Simulation summary

Au4Ag5In3 [P3m1] by DFT (PBEsol) → formation energy from the elements -0.11 eV per atom